First-principles data

BaPdZnSn₂ [No. 129] / DFT (r2SCAN) / mean Ba Bader volume 26.8 Å3 / mean Pd Bader volume 24.3 Å3 / mean Zn Bader volume 19.9 Å3 / mean Sn Bader volume 27.0 Å3
SnP₂ [No. 205] / DFT (r2SCAN) / mean Sn Bader volume 18.1 Å3 / mean P Bader volume 22.5 Å3
Mn₂PuO₆ [No. 58] / r2SCAN+U / mean Mn Bader volume 8.3 Å3 / mean Pu Bader volume 14.1 Å3 / mean O Bader volume 13.4 Å3
MgGa [No. 88] / DFT (r2SCAN) / mean Mg Bader volume 7.2 Å3 / mean Ga Bader volume 30.7 Å3